r2SCAN gives Sr2Ca6Ir (Fm-3m) a colour CIELAB (L*) of 80, a colour CIELAB (a*) of -2, a colour CIELAB (b*) of 8 and a colour CIELAB (C*) of 8.
r2SCAN gives Au$_{5}$Ca$_{4}$In (P4/mmm, #123) a colour CIELAB (L*) of 82, a colour CIELAB (a*) of 4, a colour CIELAB (b*) of 3 and a colour CIELAB (C*) of 5.
r2SCAN gives AuPd$_{3}$Y$_{4}$ (Pmm2, #25) a colour CIELAB (L*) of 77, a colour CIELAB (a*) of -1, a colour CIELAB (b*) of 6 and a colour CIELAB (C*) of 7.
r2SCAN predicts that Ti3PtC (R-3c) has a colour CIELAB (L*) of 73, a colour CIELAB (a*) of -2, a colour CIELAB (b*) of -2 and a colour CIELAB (C*) of 2.